Computed values

## 4H-SiC, Ti–As defect pair (Ti_Si–As_Si), 4H polytype, charge 0, spin 1/2, on the hexagonal site of Si and the quasi-cubic site of Si, about Cs symmetry, nucleus: Si with 4 C at 1.84 to 1.91 Å, 3.0 Å from the atom with the most spin
r²SCAN on HSE06 geometries results
remark: the isotropic part lacks core polarization
²⁹Si isotropic hf coupling (A_xx + A_yy + A_zz)/3: -49.9 MHz
anisotropic ²⁹Si hyperfine constant b (A∥ = a + 2b): -1.36 MHz